First-principles data

## CsHTe in No. 11
SG4 results
frequency of the lowest Γ-point optical mode (negative values denote imaginary frequencies): 15.55 cm-1

## Al3BP4 in No. 160
r²SCAN results
frequency of the lowest Γ-point optical mode (negative values denote imaginary frequencies): 89.40 cm-1

## ZnAl2Se4 in No. 121, biaxial ε∥ = -1%, (110) plane
HISS results
frequency of the lowest Γ-point optical mode (negative values denote imaginary frequencies): 94.64 cm-1

## Sn3NO4F3 in R3
r²SCAN results
frequency of the lowest Γ-point optical mode (negative values denote imaginary frequencies): 47.48 cm-1